Simulation summary

compound, symmetry, case, method, nearest C–N separation [angstrom], distance from C to the nearest ideal N lattice site [angstrom], jump length of C [angstrom]
Ta4N5, I4/m, "C_i migration, on the way C takes a site of N and pushes that atom out, at the highest saddle for diffusion in three dimensions, C next to 2 N", r2SCAN, 1.40, 1.30, 1.38